formula  symmetry  system  functional  result
Bi₂TbO₄Br  P4/mmm  temp. 600 K  DFT-r2SCAN  median group velocity vg of the heat carriers in the most thermally resistive direction 1.6 km/s; κ-weighted median phonon lifetime for transport along the least conductive direction 21 ps
C₁₄H₁₂Co₃N₂O₁₂  P1̄  temp. 300 K  r²SCAN+rVV10  v_median of heat carriers along the axis of largest κ 2.6 km/s; median relaxation time of heat-carrying phonons along the highest-κ direction 8.0 ps
1111-type FeCaAsF  -  temp. 300 K  DFT-r2SCAN  v_median of heat carriers along the axis of largest κ 1.8 km/s; median relaxation time of heat-carrying phonons along the highest-κ direction 7.0 ps
Ba2UO2(PO4)2  P-1  at 300 K  DFT-r2SCAN  median group velocity vg of the heat carriers in the most thermally resistive direction 1.2 km/s; κ-weighted median phonon lifetime for transport along the least conductive direction 6.9 ps
GeSiO₄  P3₁21  temp. 600 K  DFT-r2SCAN  median group velocity vg of the heat carriers in the most thermally resistive direction 2.1 km/s; κ-weighted median phonon lifetime for transport along the least conductive direction 4.5 ps
2H-cuprous ferrite  -  temp. 300 K  r²SCAN+U  v_median of heat carriers along the axis of largest κ 4.3 km/s; median relaxation time of heat-carrying phonons along the highest-κ direction 24 ps
SrTa2O6  C2/m  at 300 K  DFT-r2SCAN  median group velocity vg of the heat carriers in the most thermally resistive direction 1.6 km/s; κ-weighted median phonon lifetime for transport along the least conductive direction 15 ps
RuO₂F  Pnna  temp. 600 K  DFT-r2SCAN  v_median of heat carriers along the axis of largest κ 2.5 km/s; median relaxation time of heat-carrying phonons along the highest-κ direction 6.5 ps
Sc₅CsS₈  C2/m  temp. 300 K  DFT-r2SCAN  median group velocity vg of the heat carriers in the most thermally resistive direction 1.7 km/s; κ-weighted median phonon lifetime for transport along the least conductive direction 19 ps
O'3-sodium nickel oxide  C2/m  temp. 300 K  r²SCAN+U  v_median of heat carriers along the axis of largest κ 3.2 km/s; median relaxation time of heat-carrying phonons along the highest-κ direction 3.9 ps
Al₃AgAs₂Se₂  P4̄m2  temp. 300 K  DFT-r2SCAN  median group velocity vg of the heat carriers in the most thermally resistive direction 2.0 km/s; κ-weighted median phonon lifetime for transport along the least conductive direction 32 ps
CrKP₂S₇  C2  temp. 300 K  DFT-r2SCAN  v_median of heat carriers along the axis of largest κ 1.3 km/s; median relaxation time of heat-carrying phonons along the highest-κ direction 1.6 ps
orthorhombic silicon phosphide  Cmc2₁  temp. 600 K  r²SCAN+rVV10  median group velocity vg of the heat carriers in the most thermally resistive direction 1.7 km/s; κ-weighted median phonon lifetime for transport along the least conductive direction 46 ps
ThNCl (thorium nitride chloride)  P4/nmm  temp. 600 K  DFT-r2SCAN  v_median of heat carriers along the axis of largest κ 2.2 km/s; median relaxation time of heat-carrying phonons along the highest-κ direction 2.9 ps
Bi₂LuO₄Br  P4/mmm  temp. 300 K  DFT-r2SCAN  v_median of heat carriers along the axis of largest κ 1.9 km/s; median relaxation time of heat-carrying phonons along the highest-κ direction 14 ps
BN (boron nitride)  P6̄m2  temp. 300 K  r²SCAN+rVV10  v_median of heat carriers along the axis of largest κ 9.7 km/s; median relaxation time of heat-carrying phonons along the highest-κ direction 6.8 ps